Computed values

We ran vdW-DF2 on V3S2 (I4/mmm) (on the lattice of Ta3S2) and found that its electronic DOS in a window of about ±0.2 eV centered on the Fermi energy is 1.105 states/eV per atom.
We ran r²SCAN on NiRuSc2 (P4/mmm) (at 10 GPa) and found that its electronic DOS in a window of about ±0.2 eV centered on the Fermi energy is 0.374 states/eV per atom.
We ran r²SCAN on SnCuSr (P63/mmc) (on the lattice of SrCuGe) and found that its electronic DOS in a window of about ±0.2 eV centered on the Fermi energy is 0.594 states/eV per atom.
When InZn4La (Cmmm) is calculated with HSE06, the electronic DOS in a window of about ±0.2 eV centered on the Fermi energy is 0.232 states/eV per atom, the isotropic shear modulus μ (Hill approximation) is 44.00 GPa, the polycrystalline Young's modulus (Hill) is 108.7 GPa, the isotropic Poisson ratio (VRH) is 0.236, the speed of sound (longitudinal, polycrystalline) is 4.214 km s⁻¹ and the isotropic aggregate V_S is 2.479 km s⁻¹.
We ran N12-SX on TiNb2Sb (Ama2) and found that its electronic DOS in a window of about ±0.2 eV centered on the Fermi energy is 0.769 states/eV per atom.
We ran LDA on WRuCN (I41md) and found that its electronic DOS in a window of about ±0.2 eV centered on the Fermi energy is 0.623 states/eV per atom.
When GaMo4C2As (P-6m2) is calculated with SOGGA, the electronic DOS in a window of about ±0.2 eV centered on the Fermi energy is 0.581 states/eV per atom.
When WNb (Fd-3m) is calculated with LDA, the electronic DOS in a window of about ±0.2 eV centered on the Fermi energy is 0.577 states/eV per atom and the mean Fermi speed is 8.202 10⁵ m/s.